DFT results

Q: What does PBE0 give for the (F<sub>O</sub>–La<sub>Hf</sub>) defect complex in baddeleyite-type HfO<sub>2</sub> (remark: the host may rearrange around F_O–La_Hf(+2))?
A: The (+1/+2) double donor level above the valence band is 0.61 eV.

Task: estimate the r2SCAN with HSE06 band edges result for the point defect O<sub>i</sub> in bixbyite In<sub>2</sub>O<sub>3</sub>.
Answer: (+1/+2) double donor level above the valence band 0.39 eV, (+1/+2) double donor level below the conduction band 2.20 eV, (0/+1) donor level above the valence band 1.00 eV, (0/+1) donor level below the conduction band 1.60 eV, (-2/0) transition level above the valence band 2.37 eV and (-2/0) transition level below the conduction band 0.23 eV

Task: estimate the HSE06 result for the point defect S<sub>Ge</sub> in δ-GeS<sub>2</sub>.
Answer: (+1/+2) double donor level above the valence band 0.58 eV, (+1/+2) double donor level below the conduction band 2.78 eV, (0/+1) donor level above the valence band 1.11 eV, (0/+1) donor level below the conduction band 2.24 eV, (-1/0) acceptor level above the valence band 2.03 eV and (-1/0) acceptor level below the conduction band 1.33 eV

Task: estimate the HSE06 result for the point defect Mg<sub>Ga</sub> in InGaS<sub>3</sub> [Cmc2<sub>1</sub>].
Answer: (+1/+3) transition level above the valence band 0.46 eV, (+1/+3) transition level below the conduction band 2.31 eV, (-1/+1) transition level above the valence band 0.70 eV and (-1/+1) transition level below the conduction band 2.07 eV

Q: What does HSE06 give for the point defect S<sub>F</sub> in AlF<sub>3</sub> [Cmcm] (16h site at (0.18, 0.11, 0.53)) (remark: further charges may be stable)?
A: The (-1/0) acceptor level above the valence band is 6.40 eV and the (-1/0) acceptor level below the conduction band is 3.85 eV.

Q: What does DD-RSH-CAM give for the point defect Pb<sub>Bi</sub> in Bi<sub>2</sub>Ge<sub>3</sub>O<sub>9</sub> [P6<sub>3</sub>/m]?
A: The (0/+1) donor level above the valence band is 1.31 eV, the (0/+1) donor level below the conduction band is 4.60 eV, the (-1/0) acceptor level above the valence band is 1.83 eV and the (-1/0) acceptor level below the conduction band is 4.08 eV.

Q: What does PBE0 give for the (B<sub>Mg</sub>–Sc<sub>Mg</sub>) defect complex in rock-salt MgO?
A: The (+1/+2) double donor level above the valence band is 5.73 eV, the (0/+1) donor level above the valence band is 6.16 eV and the (-1/0) acceptor level above the valence band is 6.25 eV.

Task: estimate the DD-RSH-CAM result for the point defect V<sub>S</sub> in AgHg<sub>2</sub>GaS<sub>4</sub> [I-42m] (remark: further charges may be stable).
Answer: (0/+2) transition level above the valence band 1.13 eV and (0/+2) transition level below the conduction band 0.39 eV

Q: What does r2SCAN with HSE06 band edges give for the point defect V<sub>Mg</sub> in Mg<sub>2</sub>SnSiP<sub>4</sub> [I-4] (Wyckoff site 2c, atomic coordinates 0, 0.5, 0.25) (remark: further charges may be stable)?
A: The (-2/-1) double acceptor level above the valence band is 1.17 eV and the (-2/-1) double acceptor level below the conduction band is 1.18 eV.

Task: estimate the HSE06 result for the point defect Tm<sub>Sr</sub> in SrZrF<sub>6</sub> [Cmme] (remark: further charges may be stable; 4f levels left out).
Answer: (0/+1) donor level above the valence band 7.76 eV and (0/+1) donor level below the conduction band 0.96 eV

Task: estimate the r2SCAN+rVV10 with HSE06 band edges result for F on O's site in Bi3O2S3 [I4/mmm] (remark: further charges may be stable).
Answer: (0/+1) donor level above the valence band 0.84 eV and (0/+1) donor level below the conduction band 0.00 eV

Q: What does HSE06 give for the (V<sub>O</sub>–H<sub>i</sub>) defect complex in rutile (TiO<sub>2</sub>) (remark: sensitive to the host's soft mode; v_O–H_i(+3) may not be converged; the atom fills the vacancy)?
A: The (+1/+3) transition level above the valence band is 2.66 eV and the (+1/+3) transition level below the conduction band is 0.72 eV.

Q: What does r2SCAN+rVV10 with HSE06 band edges give for the point defect V<sub>Hg</sub> in HgCd<sub>3</sub>S<sub>4</sub> [P-43m] (remark: further charges may be stable)?
A: The (+2/+4) transition level above the valence band is 0.06 eV, the (+2/+4) transition level below the conduction band is 1.61 eV, the (-1/+2) transition level above the valence band is 0.55 eV, the (-1/+2) transition level below the conduction band is 1.11 eV, the (-2/-1) double acceptor level above the valence band is 0.80 eV and the (-2/-1) double acceptor level below the conduction band is 0.87 eV.

Q: What does r2SCAN+rVV10 with HSE06 band edges give for the point defect H<sub>i</sub> in In<sub>4</sub>As<sub>3</sub>P [P-43m]?
A: The (0/+1) donor level above the valence band is 0.65 eV and the (0/+1) donor level below the conduction band is 0.00 eV.

Q: What does r2SCAN with HSE06 band edges give for the point defect P<sub>S</sub> in HfS<sub>2</sub> [Fd-3m] (remark: further charges may be stable)?
A: The (-1/+3) transition level above the valence band is 0.75 eV and the (-1/+3) transition level below the conduction band is 0.68 eV.

Task: estimate the HSE06 result for the point defect V<sub>O</sub> in K<sub>7</sub>BaY<sub>2</sub>B<sub>15</sub>O<sub>30</sub> [R32] (remark: further charges may be stable).
Answer: (0/+2) transition level above the valence band 2.98 eV and (0/+2) transition level below the conduction band 3.20 eV